Calculated properties

We ran HSE06 on SrBi2TiO6 (R3) (remark: doubtful: it includes the strain energy of another functional's geometry) and found that its ΔH<sub>f</sub> is -2.11 eV atom⁻¹.
We ran PBEsol on FeAlPb (I4mm, tetragonal) and found that its ΔH<sub>f</sub> is 0.27 eV atom⁻¹.